Nb6PdRh [Pm-3]
functional: TPSS
remark: doubtful: it includes the strain energy of another functional's geometry
alloy formation enthalpy from the Pm-3n parent compounds Nb3Rh and Nb3Pd: -0.029 meV atom⁻¹